Simulation summary

| crystal | space group | system | method | remark | result |
|---|---|---|---|---|---|
| an O vacancy holding one H in amorphous InGaZnO4 of low density (5.24 g/cm³) | - | charge 0, with H bonded to Zn at 1.68 Å, In at 1.90 Å, and 2.78 Å from the nearest O | r2SCAN | a learned potential made the glass | Bader charge on H -0.38 e |
| VSi₂ | P6₂22 | H bound to the Si vacancy, H coordination: 2 V + 1 Si | r2SCAN | - | Bader charge on H -0.42 e; volume of the H atom's Bader basin 4.9 Å^3 |
| V_O containing one H in amorphous In_10Ga_1Zn_1O_x | - | H attached to In (1.87 Å) and a second In (1.95 Å), 2.76 Å from the closest O, charge state q = 0 | r2SCAN | a learned potential made the glass | Bader charge on H -0.47 e |
| interstitial hydrogen in amorphous indium gallium zinc oxide (In:Ga:Zn = 3:2:1) | - | total charge 0, r(Zn–H) = 1.67 Å, r(H···O) = 2.22 Å to the nearest O | r2SCAN | a learned potential made the glass | Bader charge on H -0.15 e |
| TaC | Fm-3m | interstitial H, most stable site, H next to 1 C | r2SCAN | - | Bader charge on H -0.22 e; volume of the H atom's Bader basin 2.6 Å^3 |
| AlTa₂C | P6₃/mmc | H bound to the C vacancy, H adjacent to 6 Ta | r2SCAN | - | Bader charge on H -0.67 e; volume of the H atom's Bader basin 4.7 Å^3 |
| V_O containing one H in amorphous In_1Ga_1Zn_4O_x | - | q = 0, H–Zn = 1.64 Å, H–In = 2.13 Å, nearest O at 2.60 Å from H | r2SCAN | a learned potential made the glass | Bader charge on H -0.40 e |
| TiB₂ | P6/mmm | point defect Hᵢ, H at its preferred site, with 1 B and 3 Ti in its coordination shell | r2SCAN | - | Bader charge on H -0.48 e; volume of the H atom's Bader basin 3.2 Å^3 |
| hydrogen interstitial defect in a-In-Zn-O, In/Zn = 1/2 | - | charge state 0, H–Zn bonds 1.79 and 1.97 Å, H–In bond 2.18 Å, shortest H–O distance 2.37 Å | r2SCAN | a learned potential made the glass | Bader charge on H -0.28 e |
| O vacancy capturing one H in amorphous Ga-Zn-O (Ga:Zn = 5:1) | - | H attached to Ga (1.71 Å) and a second Ga (1.84 Å), 2.47 Å from the closest O, charge state q = 0 | r2SCAN | a learned potential made the glass | Bader charge on H -0.44 e |
| Ag | Fm-3m | H migration by the interstitial mechanism, at the highest saddle for diffusion in three dimensions, H next to 3 Ag | r2SCAN | - | Bader charge on H -0.15 e; volume of the H atom's Bader basin 3.6 Å^3 |
| O vacancy capturing one H in amorphous Ga-Zn-O (Ga:Zn = 1:2) | - | H attached to Zn (1.62 Å) and a second Zn (1.69 Å), 2.67 Å from the closest O, charge state q = 0 | r2SCAN | a learned potential made the glass | Bader charge on H -0.39 e |
| RuSi | Pm3̄m | point defect Hᵢ, H at its preferred site, with 2 Ru and 2 Si in its coordination shell | r2SCAN | - | Bader charge on H -0.43 e; volume of the H atom's Bader basin 3.1 Å^3 |
| VN | P6̄m2 | H bound to the N vacancy, H coordination: 6 V + 8 N | r2SCAN | - | Bader charge on H -0.57 e; volume of the H atom's Bader basin 5.3 Å^3 |
| one additional H atom incorporated in an amorphous Ti₃₇Al₂₇C₃₆ matrix | - | in one cell, at the highest saddle of the easiest endless path, with nearby atoms Al 1.78, Ti 1.89, Ti 2.19 Å away | r2SCAN | a learned potential made the glass | H Bader charge -0.82 e; H partial volume (approx.) 1.8 Å^3; maximum host-atom displacement d_max (found for aluminum) 0.13 Å |
| GaN | P6₃mc | H interstitial at the (101̄0) IDB* inversion domain boundary, in the q = +1 charge state | r2SCAN | - | Bader charge of H at the lowest-energy site in the fault 0.30 e; shortest interatomic distance from H at its lowest-energy position in the fault 1.017 Å; QTAIM charge of H at a site remote from the fault 0.25 e; shortest interatomic distance to H at a site far from the fault 1.009 Å |
| interstitial hydrogen in amorphous indium gallium zinc oxide (In:Ga:Zn = 4:2:3) | - | H attached to In (2.01 Å) and a second In (2.18 Å), 1.86 Å from the closest O, charge state q = 0 | r2SCAN | a learned potential made the glass | Bader charge on H -0.12 e |
| an O vacancy holding one H in amorphous In-Ga-Zn oxide (In:Ga:Zn = 1:4:1) | - | charge 0, with H bonded to Ga at 1.64 Å, In at 2.20 Å, and 2.59 Å from the nearest O | r2SCAN | a learned potential made the glass | Bader charge on H -0.46 e |
| TiN | Fm3̄m | Hᵢ migration, H in 1-fold N coordination at the rate-determining saddle point for three-dimensional diffusion | r2SCAN | - | Bader charge on H -0.14 e; volume of the H atom's Bader basin 2.6 Å^3 |
| Cu | Fm3̄m | cleavage along a (111) plane decorated with H interstitials, hydrogen sheet concentration 9.04/nm², equivalent to 1 in every 2 primitive planar cells, neutral supercell, to be split at an interlayer distance of 2.06 Å, H in the still intact crystal | r2SCAN | - | Bader charge on H -0.28 e; shortest H-Cu interatomic distance 1.83 Å; expansion perpendicular to the sheet 0.17 Å |
| O vacancy capturing one H in amorphous In-Zn-O (In:Zn = 2:1) | - | H attached to In (1.81 Å) and a second In (2.02 Å), 2.45 Å from the closest O, charge state q = 0 | r2SCAN | a learned potential made the glass | Bader charge on H -0.38 e |
| an O vacancy holding one H in amorphous In-Ga oxide (In:Ga = 3:1) | - | charge 0, with H bonded to In at 1.86 Å, In at 2.14 Å, and 2.56 Å from the nearest O | r2SCAN | a learned potential made the glass | Bader charge on H -0.44 e |
| O vacancy capturing one H in amorphous Ga-Zn-O (Ga:Zn = 1:1) | - | H attached to Ga (1.67 Å) and a second Ga (1.79 Å), 2.68 Å from the closest O, charge state q = 0 | r2SCAN | a learned potential made the glass | Bader charge on H -0.44 e |
| C | Fd3̄m | cleavage along a (111) plane decorated with H interstitials, H sheet density 18.24 nm⁻² (1 per primitive in-plane cell), no net charge, cleaved between atomic layers 1.54 Å apart, then relaxed with H on the surface | r2SCAN | - | Bader charge on H -0.03 e; shortest H-C interatomic distance 1.103 Å; vertical position of H with respect to the outermost host atom (positive outward) 1.10 Å; local magnetic moment on H 0.00 μ_B |
| H_O defect, a single H in place of O, in a-Ga₂O₃ | - | H attached to Ga (1.63 Å) and a second Ga (1.65 Å), 2.40 Å from the closest O, charge state q = 0 | r2SCAN | a learned potential made the glass | Bader charge on H -0.46 e |
| one additional H atom incorporated in an amorphous Ta₄N₅ matrix | - | in one cell, at the most stable site, with nearby atoms N 1.03, N 1.99, Ta 2.63 Å away | r2SCAN | a learned potential made the glass | H Bader charge 0.45 e; H partial volume (approx.) -0.7 Å^3; maximum host-atom displacement d_max (found for nitrogen) 0.13 Å |
| one additional H atom incorporated in an amorphous WN matrix | - | one structural model, energetically preferred site, distances to N: 1.03, 2.38, 2.49 Å | r2SCAN | a learned potential made the glass | H Bader charge 0.44 e; H partial volume (approx.) -1.1 Å^3; maximum host-atom displacement d_max (found for nitrogen) 0.56 Å |
| interstitial hydrogen in amorphous indium gallium zinc oxide (In:Ga:Zn = 1:3:6) | - | 0 charge state, H coordinated by three Zn (1.76, 1.81, 2.11 Å) and 2.32 Å from the closest O | r2SCAN | a learned potential made the glass | Bader charge on H -0.28 e |
| TiC | Fm-3m | H migration by the interstitial mechanism, at the highest saddle for diffusion in three dimensions, H next to 4 C and 4 Ti | r2SCAN | - | Bader charge on H -0.10 e; volume of the H atom's Bader basin 2.6 Å^3 |
| GaSb | F4̄3m | interstitial H at the (110) antiphase boundary, in the q = +1 charge state | r2SCAN | - | Bader charge of H at the lowest-energy site in the fault -0.45 e; shortest interatomic distance from H at its lowest-energy position in the fault 1.671 Å; QTAIM charge of H at a site remote from the fault -0.38 e; shortest interatomic distance to H at a site far from the fault 1.77 Å |
| Al | Fm3̄m | cleavage along a (111) plane decorated with H interstitials, 7.26 H atoms/nm² (1 per 2 primitive surface cells), charge-neutral supercell, cleaved between atomic layers 2.30 Å apart, H on the relaxed cleavage surface | r2SCAN | - | Bader charge on H -0.96 e; shortest H-Al interatomic distance 1.899 Å; vertical position of H with respect to the outermost host atom (positive outward) 0.94 Å |
| interstitial hydrogen in amorphous indium gallium zinc oxide (In:Ga:Zn = 2:1:2) | - | q = 0, H–Zn = 1.68 Å, H–Ga = 1.99 Å, nearest O at 2.15 Å from H | r2SCAN | a learned potential made the glass | Bader charge on H -0.18 e |